- clean Si(100)-p(2×2) asymmetric-dimer surface after addition of 13.5 F/nm², one impact of a neutral 15 eV Ar atom, impact along the surface normal, aimed at 0.1 Å from the centre of the broadest gap between the top-lying atoms, b = 1.44 Å relative to F 0.5 Å below the top and b = 0.89 Å relative to Si 3.5 Å below the top, slab at 0 K, depths from the host's highest atom, sign negative above it: r²SCAN molecular dynamics (remark: one trajectory, not a mean) projectile depth d(t = 289.8 fs) -3.24 Å
- hydroxylated m-HfO2(001), 7.6 OH nm⁻² in bridging sites, one impact of a neutral 25 eV Ar atom, incident along the normal, aimed at a point 0.1 Å from the highest Hf atom, on a line that passes 1.83 Å from O at the top and 1.78 Å from O 0.3 Å below the top, slab at 0 K, depths below the host's highest atom, negative above it: r²SCAN molecular dynamics (remark: one trajectory, not a mean) projectile depth d(t = 38.9 fs) -0.56 Å, projectile depth d(t = 47.9 fs) -1.11 Å, projectile depth d(t = 56.9 fs) -1.68 Å, projectile depth d(t = 65.9 fs) -2.26 Å, projectile depth d(t = 74.9 fs) -2.84 Å
- trimethylsilylated α-cristobalite SiO2(101) (2.4 OSiMe3/nm², 2.4 OH/nm²), one impact of a neutral 50 eV Ar atom, incident along the normal, on a line that passes 1.79 Å from H 0.4 Å above the top and 1.19 Å from H 0.1 Å below the top, slab at 0 K, at the moment of the greatest force on the projectile: r²SCAN molecular dynamics (remark: the slab is thin for this impact; one trajectory, not a mean) depth of the projectile relative to the highest host atom (positive below, negative above) 3.07 Å